DFT results

Ge6Lu4Os7 [Im-3m, cubic], 189Os Mössbauer resonance
functional: r²SCAN
mean isomer shift δ (vs. ¹⁸⁹Ir source): 0.07 mm/s